{"formula": "Be2SbI", "sg": "P3m1, trigonal", "xc": "HSE06", "theoretical electronic band gap [eV]": 0.97}